ordered SnS$_{1.5}$Se$_{0.5}$, freestanding sheet, in the Mo$_2$S$_3$Se lattice
functional: DFT-PBE
remark: doubtful
work function: 5.47 eV

NiSBr, freestanding sheet
functional: DFT-PBE
work function: 5.27 eV